DFT results

Calculations on Er substituting for Sr in cubic SrTiO3 (Pm-3m) (1 in 8) with GGA-PBEsol yield a theoretical gap between filled and empty levels of 0.000 eV.
With HSE, we obtain for O replacing F in CrF6La (Fm-3m, cubic) (site fraction 1/24) a theoretical gap between filled and empty levels of 2.576 eV, a net spin moment of the cell of 11 μB and a largest spin moment on one atom of 2.854 μB.
With HSE, we obtain for Te replacing Ge in B20 GeRu (P2_13, cubic) (site fraction 1/16) a theoretical gap between filled and empty levels of 0.000 eV, a net spin moment of the cell of 2 μB and a largest spin moment on one atom of 0.408 μB.
Calculations on a neutral S-on-Sb antisite in Bi2Sb2S3 (R-3m) (28-atom cell) with r2SCAN+D4 yield a theoretical gap between filled and empty levels of 0.000 eV.
Calculations on Hf replacing Co in FeSi-type CoSi (Hf doping level: 6.25%) with r2SCAN+rVV10 yield a theoretical gap between filled and empty levels of 0.000 eV.
With HSE, we obtain for Sb replacing As (site 1 of 3) in AgAs3Ge2 (Cc, monoclinic) (site fraction 1/18) a theoretical gap between filled and empty levels of 0.068 eV.
Calculations on Re replacing Ta in O6Ta2Zn (P4_2/mnm, tetragonal) (site fraction 1/8) with HSE yield a theoretical gap between filled and empty levels of 1.341 eV, a net spin moment of the cell of 2 μB and a largest spin moment on one atom of 1.125 μB.
With GGA-PBEsol, we obtain for the neutral Sb vacancy (site 2 of 6) in ordered In0.875Ga0.125Sb (Pmm2, orthorhombic) (simulation box of 32 atoms) a theoretical gap between filled and empty levels of 0.000 eV.
Calculations on Ti substituting for In in In4PAs2Sb (I-42m) (1 in 16) with HSE yield a theoretical gap between filled and empty levels of 0.837 eV, a net spin moment of the cell of 1 μB and a largest spin moment on one atom of 0.872 μB.
With PBEsol+D3(BJ), we obtain for As replacing O (site 1 of 4) in O7Sn2Sr3 (Cmcm, orthorhombic) (site fraction 1/28) a theoretical gap between filled and empty levels of 0.541 eV.
With HSE, we obtain for Cr replacing Si in beta-N4Si3 (site fraction 1/12) a theoretical gap between filled and empty levels of 2.672 eV, a net spin moment of the cell of 2 μB and a largest spin moment on one atom of 1.941 μB.
With HSE12s, we obtain for W3MoS5Te3 (Pm) a theoretical gap between filled and empty levels of 0.117 eV.